Computed values

Formula & Symmetry & Case & Method & Remark & Result \\
\hline
orthorhombic CoAg$_2$NiAl$_4$ & Pmmm, orthorhombic & - & optB88-vdW & doubtful: it includes the strain energy of another functional's geometry & E$_f$ -0.33 eV atom⁻¹ \\
hexagonal BaAuSi & P$\bar{6}$m2, hexagonal & - & RPA@r2SCAN & - & E$_f$ -0.55 eV atom⁻¹ \\
cubic HfNi$_4$Ag & F$\bar{4}$3m, cubic & - & mBEEF & - & electronic density of states near the Fermi level (within about 0.4 eV) 0.671 states/eV per atom \\
Nb2Ta2AlGa & P-3m1 & 2 + 2 superlattice & r²SCAN & - & mass density 10.52 g/cm3; average nearest-neighbor distance 2.696 Å; a-axis length 4.644 Å; unit cell dimension c 10.89 Å; average distance from Al to its 11 nearest neighbors 2.868 Å; average distance from Ga to its 11 nearest neighbors 2.865 Å \\
monoclinic La$_2$S$_3$ (lanthanum sulfide) & P2$_1$/m, monoclinic & - & QSGW & - & median photon energy of the optical transitions 6.729 eV \\
triclinic KHSO$_3$ & P$\bar{1}$, triclinic & - & PBEsol & - & E$_f$ -1.49 eV atom⁻¹ \\
SnZnS$_2$ & - & 2D sheet & TASK & doubtful & E$_{vac}$ − E$_{CBM}$ 2.36 eV \\
orthorhombic VMoB$_3$ & Amm2, orthorhombic & (1+1) SL & r2SCAN+SOC & - & electronic density of states near the Fermi level (within about 0.4 eV) 0.372 states/eV per atom \\
monoclinic In$_2$Cu$_5$Ir$_5$ & P2/c, monoclinic & (2+2) SL & MACE-MPA-0 (machine-learned potential) & - & E$_f$ 0.23 eV atom⁻¹ \\
hexagonal ZrAuGa & P6$_3$/mmc, hexagonal & - & LDA & - & cell volume per atom 17.3 Å³/atom \\
hexagonal KScO$_2$ & P6$_3$/mmc, hexagonal & - & mBJ & - & strong-absorption onset (α = 10 μm⁻¹) 5.823 eV; optical reflectivity at a wavelength of 589 nm 8.779 %; optical constant n at 589 nm 1.842; k at 589 nm 0.000; optical constant n at 193 nm 2.054; k at 193 nm 0.747 \\
CrFeSiGe & P4/nmm & 1 + 1 superlattice & MS-PBEl & - & electronic density of states near the Fermi level (within about 0.4 eV) 0.718 states/eV per atom; degree of spin polarisation around E$_F$ -73.20 %; maximum local spin moment 1.852 μB \\
TaCuNiPd & Pmm2 & 2 + 2 superlattice & MS-PBEl & doubtful: it includes the strain energy of another functional's geometry & E$_f$ -0.23 eV atom⁻¹ \\
LiNbO3-type zinc metagermanate & R3c, rhombohedral & - & PBEsol+D3 & - & median photon energy of the optical transitions 9.030 eV \\
orthorhombic TiCoPtAl & Pmma, orthorhombic & - & r²SCAN & - & theoretical band gap 0.00 eV \\
1T-tantalum disulfide & P$\bar{3}$m1, trigonal & - & rVV10 & - & electronic density of states near the Fermi level (within about 0.4 eV) 0.492 states/eV per atom \\